Q: What does PBEsol on HSE06 geometries give for the (Ge_Si–Si_i) defect complex in Si (charge +1, spin 1/2, about Cs symmetry, nucleus: Si with 5 Si at 2.35 to 2.47 Å, 2.41 Å from the atom with the most spin, mean of 2 alike) (remark: this charge is never the stable one; the isotropic part lacks core polarization)?
A: The isotropic ²⁹Si hyperfine coupling a is -34.0 MHz and the axial ²⁹Si hyperfine coupling b (A∥ = a + 2b) is -2.60 MHz.